tetragonal Pb2TiTaO6 (P4/mmm), +0.5% uniaxial strain parallel to [100] by DFT-PBE (remark: doubtful) → magnetic moment 0.07 μ_B/atom
cubic Ag2MnSn (Fm-3m), in the unit cell of Ni2MnSn by DFT-PBEsol → magnetic moment 0.88 μ_B/atom
SrCaRu2O6 (I-42m), -2.4% biaxial strain in the (001) plane, other dimensions held by DFT (r2SCAN) → magnetic moment 0.40 μ_B/atom
trigonal VZr3SSe7 (P3m1) by PBE+D3(BJ) → magnetic moment 0.09 μ_B/atom
tetragonal EuPt2Se3 (P4_12_12) by PBE+U → magnetic moment 1.17 μ_B/atom
tetragonal V2RuFe (P4/mmm), +1.6% biaxial strain parallel to (100) by LAK (remark: doubtful) → magnetic moment 0.20 μ_B/atom
hexagonal Ta2Fe3Pd (P6_3/mmc) by DFT-PBE → magnetic moment 0.00 μ_B/atom
CrS2 (Fd-3m), started as R-3m by DFT (LDA) → magnetic moment 0.67 μ_B/atom
hexagonal Nb4VSe8 (P6_3/mmc), at p = 4 GPa by DFT (r2SCAN) → magnetic moment 0.14 μ_B/atom
cubic VNiSi (F-43m) by DFT (LDA) → magnetic moment 0.27 μ_B/atom
tetragonal CoAlCu2 (P4mm) by vdW-DF-C09 → magnetic moment 0.04 μ_B/atom
orthorhombic TaVO4 (Cmmm) by DFT-PBEsol → magnetic moment 0.33 μ_B/atom